When [Sc(HO2)(H2O)5]²⁺ in aqueous solution (distorted pentagonal bipyramidal, singlet, ligand bound by 1 O and 1 OH, protonated at coordinated O; ligand, in any protonation state: peroxide) is calculated with B3LYP-D4/C-PCM with no outer waters, the Sc–O bond distance to the ligand is 1.994 angstrom, the bond length from Sc to the ligand's OH is 2.188 Å, the shortest bond distance between scandium and an aqua ligand is 2.169 angstrom and the d_max(Sc–OH2) is 2.238 angstrom.